Calculated properties

tetragonal ZrCuIn5 (P4/mmm, no. 123)
functional: PET-MAD-S 1.6 (machine-learned potential)
frequency of the lowest Γ-point optical mode (negative values denote imaginary frequencies): 63.80 cm⁻¹